Formula; Symmetry; Case; Method; Hole eff. mass (directional harmonic avg.) [m0]; Elastic strain energy [meV atom⁻¹]; σ (uniaxial, tension positive) [GPa]
Cd1 S6 Zn5; R3m; [0001] axis strained uniaxially by +2%; PBEsol; 0.541; 2.727; 2.287